Computed values

At the HSE06 on r2SCAN geometries level, an In atom (bonded to 5 O; 2.91 Å from the defect) at interstitial H (charge -1; as a hydroxyl; nearest metals In at 2.6 Å, Ga at 2.7 Å, In at 2.8 Å, In at 2.9 Å and In at 2.9 Å) in amorphous mixed oxide of indium, gallium and zinc in the atomic proportions 2:2:1 (remark: such values missed their lab check, which had only other elements; a learned potential made the glass; the structure isn't a minimum in HSE06; metals trap two of the electrons, and in HSE06 such forms are almost never as stable as charge +1; includes a lasting rearrangement of the glass; the sign means little, as η is near 1) shows a quadrupole coupling C_Q of ¹¹⁵In of 209 MHz. According to transition-state theory on r2SCAN+rVV10, the reaction O-H* + Hf(MeCp)2Me(OMe) → O-Hf(MeCp)2Me* + MeOH (first ligand exchange) on OH-terminated α-cristobalite SiO₂(101), 4.9 single SiOH/nm² (cell cross-section 1.63 nm² parallel to the surface) (remark: this method missed its lab check on barriers) has a log10 of the rate constant of crossing the barrier in s⁻¹ (from the adsorbed state, 100 °C) of 8.1, a log10 of the rate constant of crossing the barrier in s⁻¹ (from the adsorbed state, 200 °C) of 8.9, a log10 of the rate constant of crossing the barrier in s⁻¹ (from the adsorbed state, 300 °C) of 9.4 and a log10 of the rate constant of crossing the barrier in s⁻¹ (from the adsorbed state, 400 °C) of 9.8.